Computed values

- Al1 B4 N5 (R3m): HSE06 calculated bandgap 4.23 eV
- SnSeS4 (P2/m), at 4 GPa: PBE0 calculated bandgap 2.11 eV
- RbKAuP (P21/m): HSE06 calculated bandgap 1.48 eV
- Zr2V3Ir (R-3m): r²SCAN calculated bandgap 0.00 eV
- HfTaNbC3 (Imm2): BEEF-vdW calculated bandgap 0.00 eV
- I5 Li1 Sn2 (C2): HSE06 calculated bandgap 1.70 eV
- Ge1 S1 Se5 Sn2 (P3m1): LDA (remark: doubtful: the gap is so narrow that the bands may be crossed or inverted) calculated bandgap 0.03 eV
- Ir1 Si1 Ta1 (F-43m), under biaxial strain of -1.5% in the (001) plane: GW (G₀W₀@HSE06) calculated bandgap 1.09 eV
- beta-Sn (I41/amd), under biaxial strain of +1% in the (110) plane: HSE06 calculated bandgap 0.00 eV; vs experiment: unstrained Sn (I41/amd): band gap 0 eV (a metal, no gap)
- K3 Rb3 S1 Se3 Te2 (R3): r²SCAN calculated bandgap 0.95 eV
- B1 Br1 Cl1 I1 (P21/m), at 1 GPa: RS-DDH calculated bandgap 5.56 eV
- Nb1 Sn1 Y1 (P4/nmm): rev-vdW-DF2 calculated bandgap 0.00 eV
- C1 N1 Ta1 Ti1 (Imm2): HSE06 calculated bandgap 0.00 eV
- ZrNb2Mn (Immm): r²SCAN calculated bandgap 0.00 eV
- rock-salt ZrN, [001], [110] shear strain component = +6.75%: HSE06 calculated bandgap 0.00 eV; vs experiment: unstrained ZrN (NaCl type, Fm-3m): band gap 0 eV (a metal, no gap)
- Ga1 N2 Sc1 (P1): r2SCAN+D3(BJ)-ATM calculated bandgap 3.10 eV